## PdSnSe2 (R-3m)
GGA-PBEsol results
density of electronic states g(E) within roughly 0.2 eV on either side of the Fermi level: 0.578 states/eV per atom
Fermi-surface average of v_F: 7.058 10⁵ m/s
arithmetic mean of the Voigt and Reuss shear moduli: 30.09 GPa
Hill Young's modulus E_H: 80.68 GPa
stiffness matrix element C11: 124.4 GPa
stiffness matrix element C12: 63.85 GPa

## monoclinic Cd3 Ga1 In2 Sr2 Zn2 (No. 5)
r²SCAN results
heat of formation: -0.34 eV/atom